crystal	space group	system	theory	result	lab value
trigonal K3LiCr2O8	No. 164	-	MACE-MPA-0 (machine-learned potential)	lowest q = 0 optical phonon frequency ν_opt (minus sign if imaginary) -43.28 cm⁻¹	-
In2GaAlSb4	R3m	-	PBE+D3(BJ)	lowest q = 0 optical phonon frequency ν_opt (minus sign if imaginary) 27.97 cm⁻¹	-
zirconium(IV) sulfide	-	freestanding sheet, +2.4% uniaxial strain in its plane, at right angles to a shortest lattice vector	DFT (LDA)	lowest q = 0 optical phonon frequency ν_opt (minus sign if imaginary) 153.8 cm⁻¹	-
CsKClI	R3m	+1.12% shear strain between [1-100] and [0001]	DFT-PBE	lowest q = 0 optical phonon frequency ν_opt (minus sign if imaginary) 47.39 cm⁻¹; relative permittivity ε_r (electronic contribution, averaged over directions) 2.598; polarization-averaged long-wavelength refractive index 1.612	-
hexagonal lanthanum(III) oxide	No. 164	-	DFT-PBE	lowest q = 0 optical phonon frequency ν_opt (minus sign if imaginary) 97.69 cm⁻¹; relative permittivity ε_r (electronic contribution, averaged over directions) 4.752	electronic permittivity 4 (refractive index squared)
hexagonal tungsten dinitride	No. 187	-	DFT-PBE	lowest q = 0 optical phonon frequency ν_opt (minus sign if imaginary) 555.5 cm⁻¹; relative permittivity ε_r (electronic contribution, averaged over directions) 13.87; polarization-averaged long-wavelength refractive index 3.724	-
rhombohedral InGaSeTe	No. 160	+1.5% biaxial strain in the (0001) plane	PBE+D3(BJ)	lowest q = 0 optical phonon frequency ν_opt (minus sign if imaginary) 43.01 cm⁻¹	-
tetragonal BaNi2GeIn	No. 107	-	PET-OMat-S (machine-learned potential)	lowest q = 0 optical phonon frequency ν_opt (minus sign if imaginary) -42.56 cm⁻¹	-